DFT results

With rev-vdW-DF2, we obtain for titanium tantalum niobium nitride (TiTaNb₂N₄) [P3m1] a DOS near EF (about ±0.4 eV) of 0.391 states/eV per atom.
With r2SCAN+rVV10, we obtain for Ca2NbTiO6 [P4/mmm] a DOS near EF (about ±0.4 eV) of 0.203 states/eV per atom.